Crystal, Symmetry, Case, Theory, Remark, Result
bare W(110) surface, -, "surface W atom (bonded to 10 W, and to O of the adsorbate; 0.1 Å above the adsorbate-free surface's top heavy atom) beside reacted W(CO)6 (split into C5O5W (on W) and CO (on W)), coverage 0.88 × 10¹⁴ cm⁻²", r2SCAN on r2SCAN+rVV10 geometries, other products may be lower, "Bader charge of W (ground state) 0.25 e; Bader charge of W (with the core hole, counting its charge) -0.30 e"
wurtzite AlN(0001) film sandwiched between two Pt(111) electrodes under short-circuit boundary conditions, -, "monodomain ferroelectric 16 cation layers thick, fcc Pt constrained to its in-plane lattice, abrupt interfaces", r2SCAN+rVV10, this method missed its lab check; an electrode reconstructed; includes any change in the interface's bonding, "change in the electron barrier on polarization switching (pointing away from the electrode minus toward it) 0.00 eV; change in the electron barrier on polarization switching (pointing away from the electrode minus toward it, scaled to a thick film) 0.00 eV; effective screening length 0.000 Å"
gaseous SiMe2(OH), -, name: hydroxodimethylsilicon, ωB97M-V without VV10//ωB97X-D3(BJ), not checked against measurements, mean static electronic polarizability 9.41 Å³
α-AlF₃(01-12) with one extra AlF₃ formula unit, -, "ligand transfer F* + TiCl4 → Cl* + TiFCl3, which hands Cl to the added Al atom (originally bonded to 5 F), 1.92 nm² supercell", rev-vdW-DF2//r2SCAN+rVV10, r2SCAN+rVV10 missed its lab check on barriers; a higher saddle may lie on the way; a lower path may exist; the barrier may be largely the molecule's release from another site, "activation barrier (from the adsorbed state) 1.52 eV; transition-state energy (relative to the separated reactants) 0.26 eV; reverse barrier (from the adsorbed products) 1.59 eV; overall barrier (largest rise from any state to a later one, desorption included) 1.52 eV"
amorphous InGaZnO_x (In/Ga/Zn molar ratio 3/1/2), -, "In atom (bonded to 5 O; 3.91 Å from the defect) at an O vacancy holding one H (charge +1; as H on metal; the missing O was bonded to 4 In; nearest metals In at 2.1 Å, In at 2.3 Å, In at 2.3 Å, In at 2.5 Å and Ga at 3.5 Å)", LAK on r2SCAN geometries, "such values missed their lab check, which had only other elements; a learned potential made the glass", quadrupole coupling C_Q of ¹¹⁵In -176 MHz
Ga1 In1 O4 Zn1, P2/m, "vacancy–H complex (V_Zn–Hᵢ), ordered cation arrangement, net magnetization 1 μB (q = 0), 0 μB (q = -1)", HISS, one charge is never the lowest (negative U); such values missed their lab check, "relaxation energy (charge 0, from the geometry of charge -1) 1.44 eV; Huang Rhys factor (charge 0, from the geometry of charge -1) 53; effective phonon energy (charge 0, along the 0/-1 configuration coordinate) 24 meV; relaxation energy (charge -1, from the geometry of charge 0) 1.65 eV; Huang Rhys factor (charge -1, from the geometry of charge 0) 47; effective phonon energy (charge -1, along the 0/-1 configuration coordinate) 32 meV"
F solute at the Cu Σ5(310)[001] STGB (fcc), -, "substitutional at Cu site, 4.95 solute atoms/nm²", LAK + Landauer transport, the same calculation in r2SCAN missed its lab check on pure metals' clean boundaries; the solute changed the boundary's structure, specific resistance added to the clean boundary's 0.604 fΩ m²; specific resistance 0.761 fΩ m²; mean electron reflection probability 46.4 %; Landauer conductance per area 0.6105 ×10¹⁵ S/m²
gas-phase reaction NCl3 → NCl2 + Cl, -, -, ωB97M(2)//PBE0-D3(BJ), not checked against measurements, bond dissociation enthalpy at 298 K 146.4 kJ/mol
intermediate in the aqueous cleavage of the Si-O bond of Si(CH2SiH3)(OH)2-OSiH3 (a cluster model of a low-k film or a silane's monolayer) by OH⁻, -, "3 further explicit waters, etchant at 1 mol/L, associative path; at this point: adduct", ωB97M-V/SMD//B3LYP-D4, -, Si-O Wiberg bond order (bond to the leaving group) 0.52; intrinsic atomic orbital charge on the central Si 1.76 e; intrinsic atomic orbital charge on the leaving O -1.05 e
gas-phase dissociative electron attachment e⁻ + NiF(dmamp) → NiF + dmamp⁻, -, dmamp: 1-dimethylamino-2-methyl-2-propoxo, B2GP-PLYP-D3(BJ)//ωB97X-D3(BJ), not checked against measurements, thermochemical threshold energy at 0 K 2.38 eV
gas-phase reaction RhI3 → RhI2 + I, -, -, a collision-limit estimate on ωB97M(2)//PBE0-D3(BJ), not checked against measurements; a ground state's spin is unsure, log10 of an upper bound on the high-pressure rate constant in s⁻¹ (200 °C) -5.2; log10 of an upper bound on the high-pressure rate constant in s⁻¹ (300 °C) -1.4; log10 of an upper bound on the high-pressure rate constant in s⁻¹ (400 °C) 1.2
gaseous HfCpCl3, -, -, PBE0-D3(BJ), -, shortest Hf-C distance (centre to ligand) 2.472 Å; longest Hf-C distance (centre to ligand) 2.481 Å; Hf-Cl distance (centre to ligand) 2.337 Å; intrinsic atomic orbital charge on the central Hf 1.23 e; Bader charge on the central Hf 2.35 e
reaction MoH2Cp2(g) + 5 SiH2Cl2(g) → MoSi2(s) + 3 SiCl2(g) + 5 C2H2(g) + 4 H2(g) + 4 HCl(g), -, -, optB88-vdW//rev-vdW-DF2, "this method missed its lab check, putting depositions too far uphill", electronic reaction energy 16.47 eV; reaction free energy with each gas at 1 bar (200 °C) 8.69 eV; reaction free energy with each gas at 1 bar (300 °C) 7.24 eV; reaction free energy with each gas at 1 bar (400 °C) 5.77 eV
theta-Al₂O₃, -, "vacancy–vacancy complex (V_Al–V_O), charge +1, spin 1, on the Al site with 4 O at a mean 1.77 Å and the O site with 3 Al at a mean 1.83 Å, about C1 symmetry, nucleus: O with 2 Al at 1.89 to 1.90 Å, with the most spin", PBEsol on HSE06 geometries, -, isotropic ¹⁷O hyperfine coupling a -14.7 MHz; axial ¹⁷O hyperfine coupling b (A∥ = a + 2b) -55.1 MHz; quadrupole coupling eQVzz/h of ¹⁷O -12.4 MHz; net spin on the atom (in its Voronoi cell) 0.763 electrons
gas-phase ion-pair formation e⁻ + Mg(NEtMe)(OH) → Mg(OH)⁻ + NEtMe⁺ (rearranged) + e⁻, -, -, CCSD(T)//ωB97X-D3(BJ), not checked against measurements, thermochemical threshold energy at 0 K 7.07 eV
Si2 Ti1, Fddd, "0.2 at.% excess Si, axis setting a < b < c", r2SCAN + dilute-defect thermodynamics, this method missed its lab check on diffusion in compounds, "effective activation energy at 300 °C of diffusion by the Si vacancy, formation plus migration (along a) 3.94 eV; effective activation energy at 300 °C of diffusion by the Ti vacancy, formation plus migration (along a) 4.30 eV; effective activation energy at 300 °C of diffusion by the Si interstitial, formation plus migration (along a) 1.30 eV; effective activation energy at 300 °C of diffusion by the Ti interstitial, formation plus migration (along a) 6.94 eV"